Calculated properties

PBE0-D3(BJ)//ωB97X-D3(BJ) predicts that gaseous CoCp(CO)(OH2)⁺ (doublet, cation of: aqua(carbonyl)(cyclopentadienyl)cobalt) has an electronic energy of the quartet relative to the doublet of 0.32 eV.